Compound  System  Functional  Remark  Result
gaseous BF2I  name: difluoroiodoborane  G0W0@ωB97X-D3(BJ)//ωB97X-D3(BJ)  not checked against measurements  binding energy of occupied level 7 counted down from the HOMO, degenerate levels counted once 20.6 eV; binding energy of occupied level 8 counted down from the HOMO, degenerate levels counted once 22.3 eV; binding energy of occupied level 9 counted down from the HOMO, degenerate levels counted once 38.5 eV; binding energy of occupied level 10 counted down from the HOMO, degenerate levels counted once 39.3 eV
gaseous NEt2  name: diethylaminyl radical  G0W0@ωB97X-D3(BJ)//ωB97X-D3(BJ)  not checked against measurements  binding energy of occupied level 7 counted down from the HOMO, degenerate levels counted once 13.9 eV; binding energy of occupied level 8 counted down from the HOMO, degenerate levels counted once 14.6 eV; binding energy of occupied level 9 counted down from the HOMO, degenerate levels counted once 15.3 eV; binding energy of occupied level 10 counted down from the HOMO, degenerate levels counted once 16.0 eV; binding energy of occupied level 11 counted down from the HOMO, degenerate levels counted once 16.1 eV; binding energy of occupied level 12 counted down from the HOMO, degenerate levels counted once 16.6 eV
gaseous Ni(PMe3)  name: (trimethylphosphine)nickel  G0W0@ωB97X-D3(BJ)//ωB97X-D3(BJ)  not checked against measurements; a ground state's spin is unsure  binding energy of occupied level 7 counted down from the HOMO, degenerate levels counted once 14.1 eV; binding energy of occupied level 8 counted down from the HOMO, degenerate levels counted once 14.8 eV; binding energy of occupied level 9 counted down from the HOMO, degenerate levels counted once 15.3 eV; binding energy of occupied level 10 counted down from the HOMO, degenerate levels counted once 17.7 eV; binding energy of occupied level 11 counted down from the HOMO, degenerate levels counted once 22.4 eV; binding energy of occupied level 12 counted down from the HOMO, degenerate levels counted once 24.2 eV
gaseous IrI3  name: iridium triiodide  G0W0@ωB97X-D3(BJ)//ωB97X-D3(BJ)  not checked against measurements; a ground state's spin is unsure  binding energy of occupied level 7 counted down from the HOMO, degenerate levels counted once 12.1 eV; binding energy of occupied level 8 counted down from the HOMO, degenerate levels counted once 12.6 eV; binding energy of occupied level 9 counted down from the HOMO, degenerate levels counted once 21.2 eV; binding energy of occupied level 10 counted down from the HOMO, degenerate levels counted once 21.6 eV
gaseous CoBr(CO)3  name: bromotricarbonylcobalt  G0W0@ωB97X-D3(BJ)//ωB97X-D3(BJ)  not checked against measurements; a ground state's spin is unsure  binding energy of occupied level 7 counted down from the HOMO, degenerate levels counted once 10.8 eV; binding energy of occupied level 8 counted down from the HOMO, degenerate levels counted once 11.1 eV; binding energy of occupied level 9 counted down from the HOMO, degenerate levels counted once 11.6 eV; binding energy of occupied level 10 counted down from the HOMO, degenerate levels counted once 15.6 eV; binding energy of occupied level 11 counted down from the HOMO, degenerate levels counted once 15.9 eV; binding energy of occupied level 12 counted down from the HOMO, degenerate levels counted once 17.2 eV
gaseous AlMe(tBu)  name: (tert-butyl)(methyl)aluminium  G0W0@ωB97X-D3(BJ)//ωB97X-D3(BJ)  not checked against measurements  binding energy of occupied level 7 counted down from the HOMO, degenerate levels counted once 13.1 eV; binding energy of occupied level 8 counted down from the HOMO, degenerate levels counted once 13.6 eV; binding energy of occupied level 9 counted down from the HOMO, degenerate levels counted once 13.9 eV; binding energy of occupied level 10 counted down from the HOMO, degenerate levels counted once 15.0 eV; binding energy of occupied level 11 counted down from the HOMO, degenerate levels counted once 15.6 eV; binding energy of occupied level 12 counted down from the HOMO, degenerate levels counted once 17.9 eV
gaseous AuMe3  name: trimethylgold  G0W0@ωB97X-D3(BJ)//ωB97X-D3(BJ)  not checked against measurements  binding energy of occupied level 7 counted down from the HOMO, degenerate levels counted once 13.2 eV; binding energy of occupied level 8 counted down from the HOMO, degenerate levels counted once 13.5 eV; binding energy of occupied level 9 counted down from the HOMO, degenerate levels counted once 13.6 eV; binding energy of occupied level 10 counted down from the HOMO, degenerate levels counted once 13.8 eV; binding energy of occupied level 11 counted down from the HOMO, degenerate levels counted once 15.4 eV; binding energy of occupied level 12 counted down from the HOMO, degenerate levels counted once 21.3 eV
gaseous IrF5  name: iridium pentafluoride  G0W0@ωB97X-D3(BJ)//ωB97X-D3(BJ)  not checked against measurements  binding energy of occupied level 7 counted down from the HOMO, degenerate levels counted once 16.1 eV; binding energy of occupied level 8 counted down from the HOMO, degenerate levels counted once 16.5 eV; binding energy of occupied level 9 counted down from the HOMO, degenerate levels counted once 16.5 eV; binding energy of occupied level 10 counted down from the HOMO, degenerate levels counted once 16.9 eV; binding energy of occupied level 11 counted down from the HOMO, degenerate levels counted once 17.2 eV; binding energy of occupied level 12 counted down from the HOMO, degenerate levels counted once 18.0 eV